magnesia, (110) surface plane, d_slab = 6.0 Å by PBEsol+D3(BJ) -> surface formation energy 2.99 J/m2; vs expt.: MgO (Fm-3m): mean surface energy 1 J/m² (298 K, in vacuum or inert gas)
L10 PtZn, Pd_Pt, x_Pd = 6.25% by DFT-PBE -> DOS near EF (about ±0.4 eV) 0.239 states/eV per atom
SnSi5C6 in R3, #146, neutral V_C (site 3 of 4), 24-site supercell by DFT-PBE -> mean radial shift ⟨Δr⟩ of the defect's first neighbours (negative if inward) 0.012 angstrom, greatest distance moved by any host atom 0.037 angstrom
ordered Ga0.2Al0.8As0.6Sb0.4 in Cm, #8, Si_Sb (site 1 of 2), site fraction 1/6 by DFT-HSE06 -> calculated largest energy gap near the Fermi level 0.644 eV, calculated energy of the lowest unoccupied state relative to the highest occupied state 0.000 eV